| Crystal | Symmetry | Functional | Average nearest-neighbor distance at the 6-coordinate Co site [Å] |
|---|---|---|---|
| CoMoS2Se2 | No. 8 | rev-vdW-DF2 | 2.392 |